Within GGA-PBEsol, a substitutional S impurity at the P site (next to 3 Mo and 3 W) in TaW2MoP4 (P3m1) (1 out of 16) is found to have a near-Fermi-level density of states (DOS, window half-width ≈ 0.4 eV) of 0.409 states/eV per atom. Within r²SCAN, the (10-11) face of NiAu4Sn10 (R-3m) (thickness t = 7.9 Å) is found to have a near-Fermi-level density of states (DOS, window half-width ≈ 0.2 eV) of 0.430 states/eV per atom. A (110)-oriented slab of NbRhAl2 (film thickness ~8 Å, plane indexed on the ordered lattice, Co replacing the outermost Al atoms) was studied in BLYP, where its net magnetic moment μ equals 0.08 μB per atom. The (0 0 1) face of Ir2Si (Pnma) (thickness t = 7.6 Å) was studied in HSE, where its calculated band gap equals 0.00 eV. The (010) surface of HfRuSi (Pnma) (6.1 Å film) was studied in HSEsol, where its calculated band gap equals 0.00 eV. Within HSE, a neutral W-on-Ti antisite defect (12-fold site) in Ti4WIn3 (P4/mmm) (32-atom supercell) is found to have a near-Fermi-level density of states (DOS, window half-width ≈ 0.4 eV) of 0.528 states/eV per atom. Within rVV10, Mg2MnIBr5 (Cm) is found to have a compression modulus of 21 GPa. Within DFT-LDA, the (1 0 0) face of CsHg2GaSe4 (I222) (thickness t = 13.3 Å) is found to have a calculated Eg (direct) of 1.841 eV. A neutral missing W atom (next to 3 C and 3 N) in TiWCN (P3) (36-atom supercell) was studied in GGA-PBEsol, where its near-Fermi-level density of states (DOS, window half-width ≈ 0.4 eV) equals 0.394 states/eV per atom. Within DFT-LDA, C substituting for Se (3-fold site) in rhombohedral Bi2Se3 (R-3m) (8.33% C) (remark: doubtful: the moment doesn't fit the electron count, so bands are partly filled on this k-mesh) is found to have a cell spin magnetic moment of 1.22 μ_B and a maximum site-projected spin moment of 0.345 μ_B. Within r²SCAN, B2 IrAl (Pm-3m) is found to have a near-Fermi-level density of states (DOS, window half-width ≈ 0.4 eV) of 0.320 states/eV per atom. A neutral Te-on-Se antisite (site 3 of 3) in Pb6Se5Te (Pmmm) (24-atom cell, from the pure elements) was studied in HSE (remark: doubtful: it includes the strain energy of another functional's geometry), where its formation energy E_f equals 0.29 eV. Experimentally, undoped Ca2SnS4 (orthorhombic) has a band gap of 2.32 eV. A neutral S self-interstitial in Ca2SnS4 (Ama2) (28-atom supercell) was studied in HSE, where its calculated largest spacing between adjacent energy levels near the Fermi level equals 3.164 eV and its calculated electronic gap between occupied and empty levels equals 3.164 eV. Within rev-vdW-DF2, Ba5SbP2 (Fmmm) is found to have a near-Fermi-level density of states (DOS, window half-width ≈ 0.4 eV) of 0.544 states/eV per atom. Within GGA-PBEsol, Y3Sc2InN6 (Pmm2) is found to have a compression modulus of 182 GPa. Within SevenNet-l3i5 (machine-learned potential), Ca3PdIn3Sn2 (P-62m) is found to have a Voigt–Reuss–Hill shear modulus of 14.91 GPa, a VRH-averaged elastic modulus E of 40.07 GPa, an elastic tensor component C11 of 57.62 GPa, an elastic tensor component C12 of 33.75 GPa, an elastic tensor component C13 of 33.49 GPa and an elastic tensor component C33 of 70.03 GPa. Within WC, Ti2CrIr (P4/mmm) is found to have a near-Fermi-level density of states (DOS, window half-width ≈ 0.4 eV) of 0.763 states/eV per atom. The (001) surface of ScPdGa (Pnma) (11.2 Å film) was studied in SOGGA, where its near-Fermi-level density of states (DOS, window half-width ≈ 0.2 eV) equals 0.812 states/eV per atom. Within HSE, a neutral Ge-on-Pd antisite in PdNiGe (P4/nmm) (24-atom cell) is found to have a near-Fermi-level density of states (DOS, window half-width ≈ 0.4 eV) of 0.263 states/eV per atom. Within revTPSS, the (1 1 0) face of SnGe5 (Cmc21) (12.3 Å layer with hydrogen surface passivation) is found to have an E_vac − E_VBM of 4.42 eV. MAX-phase Hf2AlC was studied in GGA-PBEsol (remark: without LO-TO splitting), where its maximum zone-center phonon frequency (no LO-TO splitting) equals 612 cm⁻¹. In2AlBSb4 (Amm2) was studied in r²SCAN, where its near-Fermi-level density of states (DOS, window half-width ≈ 0.4 eV) equals 0.075 states/eV per atom. A substitutional In impurity at the Zn site in Zr5Zn (P4/mmm) (25% In doping) was studied in r²SCAN, where its a equals 3.245 angstrom, its unit-cell edge length c equals 12.63 angstrom, its avg. dopant–NN distance (12 neighbors) equals 3.091 angstrom and its change in average atomic volume equals 1.609 %. Within vdW-DF2, the (1 0 0) face of In3Al2N2P3 (Imm2) (thickness t = 7.5 Å) is found to have an electron affinity (EA) of 4.51 eV. A substitutional Sc impurity at the Zr site (6-fold site) in hexagonal ZrO (16.7% Sc doping) was studied in r2SCAN+rVV10, where its near-Fermi-level density of states (DOS, window half-width ≈ 0.4 eV) equals 0.296 states/eV per atom. Within GGA-PBEsol, a substitutional S impurity at the Se site in La6As3TeSe2 (P-1) (1 out of 6) is found to have an energy of substitution of -0.21 eV. ScFe5Ga7 (Imm2) was studied in GGA-PBEsol (remark: doubtful: it relaxed to a cell whose proportions differ from the given one's by over 8%), where its near-Fermi-level density of states (DOS, window half-width ≈ 0.4 eV) equals 0.634 states/eV per atom, its degree of spin polarisation around EF equals -18.85 % and its maximum site-projected spin moment equals 2.168 μ_B. A substitutional Au impurity at the Pt site in SrMg2PtSi (I4mm) (1 out of 5) was studied in DFT-LDA, where its near-Fermi-level density of states (DOS, window half-width ≈ 0.4 eV) equals 0.422 states/eV per atom. Within r²SCAN, the (10-10) face of TaRu5 (P-62m) (thickness t = 12.3 Å) is found to have a calculated band gap of 0.00 eV. Within r²SCAN, a neutral Si-on-Ge antisite defect (site 4 of 7) in Ge7Si4C (Cm) (36-atom host supercell, chemical potentials taken from the elemental phases) is found to have a formation energy E_f of -0.30 eV. Within HSE, CoAgCu (C2/m) (remark: doubtful: the cells may be in different spin or electronic states, so their differences needn't come from the stated change) is found to have a net magnetic moment μ of 0.69 μB per atom. A substitutional Ta impurity at the Ga site in hexagonal YGaO3 (P63cm) (1 out of 6) was studied in r²SCAN, where its energy of substitution equals -0.64 eV.